DFT results

When Hg3Pb4 (I4/mmm) is calculated with Meep, on r²SCAN, the polarization extinction ratio (PER) of the wire grid at 365 nm is 24.3 dB and the wire-grid transmittance T at λ = 365 nm is 75 %.

When YCuAl (P-62m) is calculated with Meep, on r²SCAN, the polarization extinction ratio (PER) of the wire grid at 365 nm is 26.0 dB and the wire-grid transmittance T at λ = 365 nm is 66 %.

When La<sub>3</sub>B<sub>2</sub>N<sub>4</sub> (Immm) is calculated with Meep, on r²SCAN+rVV10, the polarization extinction ratio (PER) of the wire grid at 365 nm is 10.9 dB and the wire-grid transmittance T at λ = 365 nm is 77 %.

We ran Meep, on r²SCAN+rVV10 on FeTa4S8 (P63/mmc) and found that its polarization extinction ratio (PER) of the wire grid at 365 nm is 22.4 dB and its wire-grid transmittance T at λ = 365 nm is 69 %.

When Dy<sub>2</sub>Y<sub>2</sub>Ir<sub>3</sub> (I2<sub>1</sub>3) is calculated with Meep, on r²SCAN, the polarization extinction ratio (PER) of the wire grid at 365 nm is 31.9 dB and the wire-grid transmittance T at λ = 365 nm is 68 %.

We ran Meep, on r²SCAN on PtZnGe (F-43m) and found that its polarization extinction ratio (PER) of the wire grid at 365 nm is 25.7 dB and its wire-grid transmittance T at λ = 365 nm is 66 %.

We ran Meep, on r²SCAN on Co<sub>2</sub>MnSn (Fm-3m) and found that its polarization extinction ratio (PER) of the wire grid at 365 nm is 28.2 dB and its wire-grid transmittance T at λ = 365 nm is 67 %.

We ran Meep, on r²SCAN+U with the gap of HSE06 on Gd<sub>2</sub>Mo<sub>4</sub>O<sub>15</sub> (P-1) and found that its polarization extinction ratio (PER) of the wire grid at 365 nm is 0.0 dB and its wire-grid transmittance T at λ = 365 nm is 96 %.